Calculated properties

DD-r2SCANH with spin-orbit coupling gives InMg2AgTe4 (I-4) a minimum direct energy gap less the fundamental gap with the dielectric-dependent hybrid DD-r²SCANH of 0.00 eV.

DD-r2SCANH with spin-orbit coupling predicts that K3RbO2 (P4/nmm) has a minimum direct energy gap less the fundamental gap with the dielectric-dependent hybrid DD-r²SCANH of 0.02 eV.

DD-r2SCANH with spin-orbit coupling predicts that Pa2SrO6 (Cmmm) has a minimum direct energy gap less the fundamental gap with the dielectric-dependent hybrid DD-r²SCANH of 0.02 eV.

DD-r2SCANH with spin-orbit coupling predicts that Hg2GeSe4 (I-4) has a minimum direct energy gap less the fundamental gap with the dielectric-dependent hybrid DD-r²SCANH of 0.00 eV.

DD-r2SCANH with spin-orbit coupling predicts that Rb2Cs3Br2Cl3 (I4/mmm) has a minimum direct energy gap less the fundamental gap with the dielectric-dependent hybrid DD-r²SCANH of 0.00 eV.

DD-r2SCANH predicts that CaAlSiH (P3m1) has a minimum direct energy gap less the fundamental gap with the dielectric-dependent hybrid DD-r²SCANH of 0.81 eV.

DD-r2SCANH with spin-orbit coupling predicts that SrSO4·H2O (P32) has a minimum direct energy gap less the fundamental gap with the dielectric-dependent hybrid DD-r²SCANH of 0.02 eV.

DD-r2SCANH with spin-orbit coupling gives CdNa2Se2 (P-3m1) a minimum direct energy gap less the fundamental gap with the dielectric-dependent hybrid DD-r²SCANH of 0.00 eV.

DD-r2SCANH with spin-orbit coupling gives MgZr(PO4)2·4H2O (P-1) a minimum direct energy gap less the fundamental gap with the dielectric-dependent hybrid DD-r²SCANH of 0.01 eV.

DD-r2SCANH predicts that Na2KPO4 (I-42m) has a minimum direct energy gap less the fundamental gap with the dielectric-dependent hybrid DD-r²SCANH of 0.23 eV.

DD-r2SCANH with spin-orbit coupling predicts that AlTl2F5 (P4/mmm) has a minimum direct energy gap less the fundamental gap with the dielectric-dependent hybrid DD-r²SCANH of 0.14 eV.

DD-r2SCANH with spin-orbit coupling predicts that CaSrO2 (I4_1/amd) has a minimum direct energy gap less the fundamental gap with the dielectric-dependent hybrid DD-r²SCANH of 0.00 eV.